Simulation summary

compound, theory, remark, Φm of the separated electrode [eV], unrelaxed interfacial separation energy per unit area [J/m^2]
Ag3Mo on amorphous ZrO2, DFT (r2SCAN), a learned potential made the glass, 4.094, 0.784